First-principles data

Crystal & Symmetry & Functional & Result \\
\hline
CaMg$_{2}$Bi$_{2}$ & P$\bar{3}$m1, trigonal & HSE06+D3 & ΔE$_{f}$ -0.69 eV/atom \\
AlNbN$_{2}$ & P6$_{3}$mc, hexagonal & r2SCAN meta-GGA & total magnetic moment per atom 0.00 Bohr magnetons per atom \\